Simulation summary

formula	space group	theory	atomic volume [Å^3/atom]
B8As7P	P3m1	GGA-PBEsol	13.3
PdNb2Ti3	P4/mmm	r²SCAN	16.7